DFT results

We ran r²SCAN on an O atom (bonded to 2 In and 1 Zn; 2.52 Å from the defect) at an O vacancy holding one H (charge -1; as H on metal; the missing O was bonded to 3 In and 1 Ga; nearest metals Ga at 1.8 Å, In at 2.2 Å, In at 2.4 Å, In at 2.5 Å and Ga at 3.4 Å) in amorphous mixed oxide of indium, gallium and zinc in the atomic proportions 2:1:2 (remark: not checked against measurements; a learned potential made the glass; it may ionize in a larger cell; metals trap two of the electrons, and in HSE06 such forms are almost never as stable as charge +1; without the cell's charged background, about 0.2 eV higher per unit of positive charge; with the core hole its sign may differ) and found that its initial-state O 1s binding energy relative to the average for oxygen in the defect-free film is -0.94 eV and its change in the atom's initial-state O 1s binding energy on introducing the defect is -0.30 eV.

We ran r²SCAN on an O atom (neighbours Ga at 1.89 Å (which has 3 O), In at 2.14 Å (5 O), In at 2.29 Å (5 O), In at 2.29 Å (6 O); 2.27 Å from the defect) at an O vacancy (charge 0; the missing O was bonded to 2 In and 1 Ga; nearest metals Ga at 1.5 Å, In at 1.6 Å, In at 2.3 Å, In at 3.2 Å and In at 3.5 Å) in amorphous In-Ga-Zn oxide (In:Ga:Zn = 10:1:1) (remark: not checked against measurements; a learned potential made the glass; with the core hole its sign may differ) and found that its initial-state O 1s binding energy relative to the average for oxygen in the defect-free film is 0.78 eV and its change in the atom's initial-state O 1s binding energy on introducing the defect is 0.49 eV.

We ran r²SCAN on an O atom (bonded to 4 In; 3.81 Å from the defect) at an O vacancy (charge +2; the missing O was bonded to 2 In and 1 Zn; nearest metals Zn at 2.3 Å, In at 2.5 Å, In at 2.9 Å, Zn at 3.2 Å and In at 3.2 Å) in amorphous In-Zn oxide (In:Zn = 5:1) (remark: not checked against measurements; a learned potential made the glass; without the cell's charged background, about 0.2 eV higher per unit of positive charge; with the core hole its sign may differ) and found that its initial-state O 1s binding energy relative to the average for oxygen in the defect-free film is -0.14 eV and its change in the atom's initial-state O 1s binding energy on introducing the defect is 0.20 eV.

When an O atom (bonded to 1 In, 1 Ga and 1 Zn; 2.68 Å from the defect) at an O vacancy (charge +2; the missing O was bonded to 2 In, 1 Ga and 1 Zn; nearest metals Zn at 2.2 Å, In at 2.3 Å, In at 2.3 Å, Ga at 2.9 Å and Ga at 3.2 Å) in amorphous mixed oxide of indium, gallium and zinc in the atomic proportions 1:3:2 is calculated with r²SCAN (remark: not checked against measurements; a learned potential made the glass; without the cell's charged background, about 0.2 eV higher per unit of positive charge; with the core hole its sign may differ), the initial-state O 1s binding energy relative to the average for oxygen in the defect-free film is 0.25 eV and the change in the atom's initial-state O 1s binding energy on introducing the defect is 0.59 eV.

When an O atom (bonded to 1 In and 3 Zn; 3.34 Å from the defect) at interstitial H (charge -1; as a hydroxyl; nearest metals In at 2.2 Å, Zn at 2.3 Å, Zn at 2.3 Å, Zn at 2.5 Å and Zn at 2.8 Å) in amorphous In-Zn-O with In:Zn = 1:1 is calculated with r²SCAN (remark: not checked against measurements; a learned potential made the glass; it may ionize in a larger cell; metals trap two of the electrons, and in HSE06 such forms are almost never as stable as charge +1; without the cell's charged background, about 0.2 eV higher per unit of positive charge; with the core hole its sign may differ), the initial-state O 1s binding energy relative to the average for oxygen in the defect-free film is -0.03 eV and the change in the atom's initial-state O 1s binding energy on introducing the defect is -0.16 eV.

When an O atom (bonded to 2 Ga and 1 Zn; 3.30 Å from the defect) at interstitial H (charge -1; as a hydroxyl; nearest metals Ga at 2.4 Å, Zn at 2.7 Å, Ga at 2.8 Å, Ga at 3.0 Å and Ga at 3.0 Å) in amorphous Ga-Zn oxide (Ga:Zn = 2:1) is calculated with r²SCAN (remark: not checked against measurements; a learned potential made the glass; metals trap two of the electrons; without the cell's charged background, about 0.2 eV higher per unit of positive charge; with the core hole its sign may differ), the initial-state O 1s binding energy relative to the average for oxygen in the defect-free film is -0.16 eV and the change in the atom's initial-state O 1s binding energy on introducing the defect is 0.01 eV.

We ran r²SCAN on an O atom (bonded to 4 Zn; 2.73 Å from the defect) at interstitial H (charge +1; as a hydroxyl; nearest metals Zn at 2.3 Å, Zn at 2.3 Å, Zn at 2.4 Å, Zn at 2.6 Å and Zn at 2.9 Å) in amorphous Ga-Zn-O with Ga:Zn = 1:5 (remark: not checked against measurements; a learned potential made the glass; without the cell's charged background, about 0.2 eV higher per unit of positive charge; with the core hole its sign may differ) and found that its initial-state O 1s binding energy relative to the average for oxygen in the defect-free film is 0.14 eV and its change in the atom's initial-state O 1s binding energy on introducing the defect is 0.15 eV.

When an O atom (bonded to 2 In and 2 Zn; 3.34 Å from the defect) at an O vacancy (charge 0; the missing O was bonded to 3 In and 1 Zn; nearest metals In at 1.7 Å, In at 2.2 Å, Zn at 2.3 Å, In at 2.7 Å and Zn at 3.4 Å) in amorphous In-Zn-O with In:Zn = 2:1 is calculated with r²SCAN (remark: not checked against measurements; a learned potential made the glass; it may ionize in a larger cell; with the core hole its sign may differ), the initial-state O 1s binding energy relative to the average for oxygen in the defect-free film is -0.11 eV and the change in the atom's initial-state O 1s binding energy on introducing the defect is 0.04 eV.

We ran r²SCAN on an O atom (bonded to 1 In and 2 Ga; 3.10 Å from the defect) at interstitial H (charge -1; as a hydroxyl; nearest metals Ga at 2.2 Å, Ga at 2.4 Å, In at 2.7 Å, In at 3.0 Å and Ga at 3.2 Å) in amorphous In-Ga-O with In:Ga = 1:5 (remark: not checked against measurements; a learned potential made the glass; metals trap two of the electrons, and in HSE06 such forms are almost never as stable as charge +1; includes a lasting rearrangement of the glass; without the cell's charged background, about 0.2 eV higher per unit of positive charge; with the core hole its sign may differ) and found that its initial-state O 1s binding energy relative to the average for oxygen in the defect-free film is 0.71 eV and its change in the atom's initial-state O 1s binding energy on introducing the defect is 0.16 eV.

We ran r²SCAN on an O atom (bonded to 4 In; 3.30 Å from the defect) at an O vacancy with one H 3.8 Å away (charge -1; as H on metal; the missing O was bonded to 3 In; the metals nearest to the vacant site are In at 1.8 Å, In at 1.9 Å, In at 2.2 Å, In at 3.5 Å and In at 3.5 Å) in amorphous In₂O₃ (remark: not checked against measurements; a learned potential made the glass; it may ionize in a larger cell; metals trap two of the electrons, and in HSE06 such forms are almost never as stable as charge +1; without the cell's charged background, about 0.2 eV higher per unit of positive charge; with the core hole its sign may differ) and found that its initial-state O 1s binding energy relative to the average for oxygen in the defect-free film is 0.30 eV and its change in the atom's initial-state O 1s binding energy on introducing the defect is -0.15 eV.

We ran r²SCAN on an O atom (bonded to 2 Ga and 1 Zn; 3.60 Å from the defect) at interstitial H (charge -1; as H on metal; nearest metals Ga at 1.6 Å, Zn at 2.0 Å, Ga at 3.1 Å, Zn at 3.1 Å and Zn at 3.2 Å) in amorphous Ga-Zn-O with Ga:Zn = 5:1 (remark: not checked against measurements; a learned potential made the glass; usually not the lowest form at this charge; includes a lasting rearrangement of the glass; without the cell's charged background, about 0.2 eV higher per unit of positive charge; with the core hole its sign may differ) and found that its initial-state O 1s binding energy relative to the average for oxygen in the defect-free film is -0.21 eV and its change in the atom's initial-state O 1s binding energy on introducing the defect is -0.10 eV.

When an O atom (bonded to 2 In and 2 Zn; 2.08 Å from the defect) at an O vacancy holding two H (charge +2; as one H on metal and a hydroxyl; the missing O was bonded to 1 In and 3 Zn; nearest metals Zn at 1.7 Å, In at 1.9 Å, Zn at 2.2 Å, Zn at 2.7 Å and In at 3.3 Å) in amorphous In-Zn-O with In:Zn = 1:2 is calculated with r²SCAN (remark: not checked against measurements; a learned potential made the glass; without the cell's charged background, about 0.2 eV higher per unit of positive charge; with the core hole its sign may differ), the initial-state O 1s binding energy relative to the average for oxygen in the defect-free film is 0.13 eV and the change in the atom's initial-state O 1s binding energy on introducing the defect is 0.21 eV.

When an O atom (bonded to 2 In and 1 Ga; 2.75 Å from the defect) at interstitial H (charge +1; as a hydroxyl; nearest metals Ga at 2.4 Å, In at 2.6 Å, In at 2.7 Å, Zn at 2.8 Å and In at 3.0 Å) in amorphous mixed oxide of indium, gallium and zinc in the atomic proportions 3:1:1 is calculated with r²SCAN (remark: not checked against measurements; a learned potential made the glass; without the cell's charged background, about 0.2 eV higher per unit of positive charge; with the core hole its sign may differ), the initial-state O 1s binding energy relative to the average for oxygen in the defect-free film is 0.16 eV and the change in the atom's initial-state O 1s binding energy on introducing the defect is 0.27 eV.

We ran r²SCAN on an O atom (neighbours Ga at 1.80 Å (which has 4 O), Ga at 1.92 Å (4 O), In at 2.21 Å (6 O); 3.4 Å from the defect) at an O vacancy holding one H (charge +1; as H on metal; the missing O was bonded to 1 In and 2 Ga; nearest metals Ga at 1.6 Å, In at 2.5 Å, Ga at 2.8 Å, Ga at 2.8 Å and In at 3.2 Å) in amorphous mixed oxide of indium, gallium and zinc in the atomic proportions 2:3:1 (remark: not checked against measurements; a learned potential made the glass; includes a lasting rearrangement of the glass; without the cell's charged background, about 0.2 eV higher per unit of positive charge; with the core hole its sign may differ) and found that its initial-state O 1s binding energy relative to the average for oxygen in the defect-free film is -0.06 eV and its change in the atom's initial-state O 1s binding energy on introducing the defect is 0.46 eV.

When an O atom (bonded to 3 Ga; 2.89 Å from the defect) at an O vacancy holding two H (charge +2; as one H on metal and a hydroxyl; the missing O was bonded to 3 Ga; nearest metals Ga at 2.0 Å, Ga at 2.1 Å, Ga at 2.3 Å, Ga at 2.8 Å and Ga at 3.1 Å) in amorphous In-Ga-O with In:Ga = 1:2 is calculated with r²SCAN (remark: not checked against measurements; a learned potential made the glass; without the cell's charged background, about 0.2 eV higher per unit of positive charge; with the core hole its sign may differ), the initial-state O 1s binding energy relative to the average for oxygen in the defect-free film is 0.42 eV and the change in the atom's initial-state O 1s binding energy on introducing the defect is 0.22 eV.

When an O atom (bonded to 4 Zn; 3.40 Å from the defect) at interstitial H (charge -1; as a hydroxyl; nearest metals In at 2.5 Å, Zn at 2.5 Å, Zn at 2.6 Å, Zn at 2.6 Å and Zn at 2.7 Å) in amorphous In-Zn-O with In:Zn = 1:3 is calculated with r²SCAN (remark: not checked against measurements; a learned potential made the glass; it may ionize in a larger cell; metals trap two of the electrons, and in HSE06 such forms are almost never as stable as charge +1; includes a lasting rearrangement of the glass; without the cell's charged background, about 0.2 eV higher per unit of positive charge; with the core hole its sign may differ), the initial-state O 1s binding energy relative to the average for oxygen in the defect-free film is -0.23 eV and the change in the atom's initial-state O 1s binding energy on introducing the defect is 0.13 eV.